Simulation summary

## SiH2(NEt2)2 adsorbed on Ru(0001), with a quarter layer of O in hcp hollows (2×2), coverage 0.57 per nm², intact
r2SCAN+rVV10 results
remark: partly dissociated, with a bond stretched by over 18%; at best metastable, as a reacted form is lower in r2SCAN+rVV10; a bond of the surface opens
deformation energy of the surface: 1.09 eV
deformation energy of the adsorbate: 2.04 eV
interaction energy of the deformed adsorbate and surface: -5.67 eV
nonlocal dispersion term of the adsorption energy: -1.16 eV

## PtI adsorbed on Si-terminated PtSi(011) (axes b < a < c)
RPBE//rev-vdW-DF2 results
remark: the same calculation in rev-vdW-DF2 missed its lab check
formation energy (against Pt(s), HI(g) and H2(g)): -1.36 eV

## aqueous oxidation of the Si-H bond of Si(NH2)3-H (a cluster model of hydrogen-rich nitride or polysilazane) by HO2⁻, 3 further explicit waters, etchant at 1 mol/L, multistep oxidation
r2SCAN-D4/SMD//B3LYP-D4 results
remark: this method missed its lab check
Gibbs energy of the reactant complex relative to the separated reactants (25 °C): 9.0 kJ/mol
Gibbs energy of the first transition state relative to the separated reactants (Si-O forms, 25 °C): 33.6 kJ/mol
Gibbs energy of the intermediate relative to the separated reactants (adduct, 25 °C): 7.5 kJ/mol
Gibbs energy of the second transition state relative to the separated reactants (H-O forms, Si-H breaks, O-O breaks and H transfer, 25 °C): 16.8 kJ/mol
Gibbs energy of the product complex relative to the separated reactants (25 °C): -438.2 kJ/mol

## a-InGaZnO (In:Ga:Zn = 4:2:3), Ga atom (bonded to 4 O; 2.80 Å from the defect) at interstitial H (charge -1; as a hydroxyl; nearest metals Ga at 2.4 Å, Zn at 2.5 Å, Ga at 2.8 Å, Ga at 2.9 Å and In at 3.0 Å)
r2SCAN meta-GGA results
remark: not checked against measurements; a learned potential made the glass; it may ionize in a larger cell; metals trap two of the electrons, and in HSE06 such forms are almost never as stable as charge +1; includes a lasting rearrangement of the glass; without the cell's charged background, about 0.2 eV higher per unit of positive charge; with the core hole its sign may differ
initial-state Ga 1s binding-energy shift (relative to its element's mean in the defect-free film): 0.00 eV
initial-state Ga 1s binding-energy shift (relative to the same atom without the defect): 0.12 eV